According to rMS-RPBEl, a neutral vacant yttrium site (6-fold site) in Y$_3$Se$_2$ (R$\bar{3}$m) (35-atom host supercell) has an electronic DOS in a window of about ±0.4 eV centered on the Fermi energy of 0.814 states/eV per atom.
At the HSE06 hybrid DFT level, a phosphorus atom occupying a carbon lattice site (next to 3 Nb, 1 Ta and 2 Ti) in TiNb$_4$TaC$_6$ (P1) (substituted fraction x = 1/18) shows an electronic DOS in a window of about ±0.4 eV centered on the Fermi energy of 0.264 states/eV per atom.
At the HSE06 hybrid DFT level, a neutral N vacancy (site 1 of 2) in ScTi5N6 (C2/m) (36-atom cell) shows an electronic DOS in a window of about ±0.4 eV centered on the Fermi energy of 0.309 states/eV per atom.
According to DFT (PBEsol), a cadmium atom occupying an aluminum lattice site (12-fold site) in Mn$_2$CoAl$_3$ (P4/mmm) (substituted fraction x = 1/12) has an electronic DOS in a window of about ±0.4 eV centered on the Fermi energy of 0.505 states/eV per atom, a spin polarisation near the Fermi level of -23.50 %, a cell spin magnetic moment of 18.69 Bohr magnetons and a maximum spin magnetic moment on a single atom of 2.394 Bohr magnetons.
According to DFT (PBEsol), a neutral aluminum-on-silver antisite in Ni$_3$AgAl$_4$ (P4/mmm) (32-atom host supercell) has an electronic DOS in a window of about ±0.4 eV centered on the Fermi energy of 0.322 states/eV per atom.
According to DFT (PBEsol), Cd$_4$SnS$_4$Se (Cm) has an electronic DOS in a window of about ±0.4 eV centered on the Fermi energy of 0.103 states/eV per atom.
At the HSE06+D3(BJ) level, a neutral Ta interstitial in Zr2TaSe5Te (P1) (36-atom cell) shows an electronic DOS in a window of about ±0.4 eV centered on the Fermi energy of 0.315 states/eV per atom.
At the HISS level, an aluminum atom occupying a cobalt lattice site (next to 4 B, 2 Co and 9 Fe) in Fe$_3$Co$_4$NiB$_4$ (Amm2) (substituted fraction x = 1/12) shows an electronic DOS in a window of about ±0.4 eV centered on the Fermi energy of 0.206 states/eV per atom, a spin polarisation near the Fermi level of 8.43 %, a cell spin magnetic moment of 41.97 Bohr magnetons and a maximum spin magnetic moment on a single atom of 3.031 Bohr magnetons.
At the HSE06 hybrid DFT level, a neutral nickel-on-copper antisite (site 2 of 2) in Sc$_4$NiCu$_3$ (P4/mmm) (32-atom host supercell) shows an electronic DOS in a window of about ±0.4 eV centered on the Fermi energy of 0.568 states/eV per atom.
According to HISS, Hf$_5$In$_3$ (P6$_3$/mcm) has an electronic DOS in a window of about ±0.4 eV centered on the Fermi energy of 0.575 states/eV per atom.
At the r2SCAN+SOC level, ordered ZrCuAl$_{0.25}$Ga$_{0.75}$ (P$\bar{4}$3m) shows an electronic DOS in a window of about ±0.4 eV centered on the Fermi energy of 0.193 states/eV per atom.
At the r2SCAN meta-GGA level, a neutral silver-on-aluminum antisite (next to 2 Ag and 10 Cu) in Ag$_2$Cu$_7$Al$_3$ (Imm2) (36-atom host supercell) shows an electronic DOS in a window of about ±0.4 eV centered on the Fermi energy of 0.281 states/eV per atom.